tetragonal Mn4FeS5 (space group P4/nmm) by r2SCAN → largest atom-resolved magnetic moment 4.29 μB, μ_0M_s 0.00 T, absolute value of the spin polarization at EF 0.00 %
orthorhombic Na2Fe4CrV5O16 (space group C2221) by r²SCAN+U → largest atom-resolved magnetic moment 3.73 μB, μ_0M_s 0.27 T, energy by which FM order is favored over the best competing order -161 meV per magnetic atom
Pb2MnTeO6 (space group R3) by r²SCAN+U → largest atom-resolved magnetic moment 4.18 μB, μ_0M_s 0.00 T, energy by which FM order is favored over the best competing order -26 meV per magnetic atom
trigonal Hg2Ta3Se6 (space group P-3m1) by r²SCAN+rVV10 → largest atom-resolved magnetic moment 0.32 μB, μ_0M_s 0.00 T, absolute value of the spin polarization at EF 0.00 %, energy by which FM order is favored over the best competing order -26 meV per magnetic atom
In4WO5 (space group I4/m) by r²SCAN+rVV10 → largest atom-resolved magnetic moment 0.24 μB, μ_0M_s 0.00 T, absolute value of the spin polarization at EF 0.00 %, energy by which FM order is favored over the best competing order -22 meV per magnetic atom
Ti3CdN (space group Pm-3m) by r2SCAN → largest atom-resolved magnetic moment 0.25 μB, μ_0M_s 0.00 T, absolute value of the spin polarization at EF 0.00 %, energy by which FM order is favored over the best competing order -5 meV per magnetic atom
cubic SrMoO3 (space group Pm-3m) by r2SCAN → largest atom-resolved magnetic moment 0.78 μB, μ_0M_s 0.00 T, absolute value of the spin polarization at EF 0.00 %, energy by which FM order is favored over the best competing order -96 meV per magnetic atom
Li2Ni3O5 (space group C2/m) by r²SCAN+U (remark: the magnetic order is undecided) → largest atom-resolved magnetic moment 1.48 μB, μ_0M_s 0.55 T, absolute value of the spin polarization at EF 100 %, energy by which FM order is favored over the best competing order 1 meV per magnetic atom
tetragonal K16Na2Ni9O18 (space group I4/mmm) by r²SCAN+U → largest atom-resolved magnetic moment 1.38 μB, μ_0M_s 0.00 T, energy by which FM order is favored over the best competing order -8 meV per magnetic atom
triclinic Na8SrCaFe6(PO4)8 (space group P-1) by r²SCAN+U → largest atom-resolved magnetic moment 3.48 μB, μ_0M_s 0.00 T, energy by which FM order is favored over the best competing order -2 meV per magnetic atom
orthorhombic ZnCr2N3 (space group Immm) by r2SCAN → largest atom-resolved magnetic moment 2.11 μB, μ_0M_s 0.00 T, absolute value of the spin polarization at EF 0.00 %, energy by which FM order is favored over the best competing order -26 meV per magnetic atom
hexagonal Fe7Ga3As (space group P63/mmc) by r2SCAN → largest atom-resolved magnetic moment 2.81 μB, μ_0M_s 1.47 T, absolute value of the spin polarization at EF 26 %, energy by which FM order is favored over the best competing order 19 meV per magnetic atom